Computed values

| formula | space group | case | functional | remark | result |
|---|---|---|---|---|---|
| trigonal Te | P3221 | +3.6% uniaxial strain along [0001] | r2SCAN+rVV10 | - | strain energy per atom 6.650 meV atom⁻¹; uniaxial stress (tension positive) 1.832 GPa |
| Ru₂SnSeS₂ | #7 | +2% biaxial strain parallel to (010) | SevenNet-0+D3(BJ) (machine-learned potential) | - | strain energy per atom 4.551 meV atom⁻¹; average in-plane stress (tensile positive) 2.082 GPa |
| GeSSe | - | two-dimensional crystal, under an in-plane biaxial strain of -2% | PBE+D3(BJ) | - | strain energy per atom 8.639 meV atom⁻¹; avg. in-plane σ_2D (tension > 0) -2.027 N/m |
| FePtNi6 | P4/mmm | +0.75% uniaxial strain along [001] | SevenNet-0 (machine-learned potential) | - | strain energy per atom 0.159 meV atom⁻¹; uniaxial stress (tension positive) 0.595 GPa |
| W₂MoSi₆ | #21 | +1.5% shear, axes [001] and [010] | PBEsol | - | strain energy per atom 1.381 meV atom⁻¹; τ_shear 2.213 GPa |
| MnFeCoNi | Pmm2 | +1.6% biaxial strain in the (001) plane, other dimensions held | PET-OMat-S (machine-learned potential) | - | strain energy per atom 5.644 meV atom⁻¹; average in-plane stress (tensile positive) 5.348 GPa |
| Sn₃SSe₅ | #146 | +1.5% biaxial strain parallel to (0001) | PET-OMAD-S+D3(BJ) (machine-learned potential) | - | strain energy per atom 2.958 meV atom⁻¹; average in-plane stress (tensile positive) 1.344 GPa |
| CdS | #194 | +3% biaxial strain parallel to (112̄0) | PBEsol+D3 | - | strain energy per atom 13.59 meV atom⁻¹; average in-plane stress (tensile positive) 3.658 GPa |
| CoCu | #156 | -1% biaxial strain parallel to (0001) | MEAM (force field) | - | strain energy per atom 2.306 meV atom⁻¹; average in-plane stress (tensile positive) -3.281 GPa |
| tetragonal Ta₅Si₃ | - | (001) plane strained biaxially by +1%, remaining dimensions unchanged | LDA | doubtful | strain energy per atom 5.274 meV atom⁻¹ |
| In₂PAs | #115 | +2% biaxial strain parallel to (001) | GFN1-xTB (tight binding) | - | strain energy per atom 3.894 meV atom⁻¹; average in-plane stress (tensile positive) 1.143 GPa |
| ZrO2 | P42/nmc | +2% uniaxial strain along [110] | PET-MAD-S 1.6 (machine-learned potential) | - | strain energy per atom 5.742 meV atom⁻¹; uniaxial stress (tension positive) 8.083 GPa |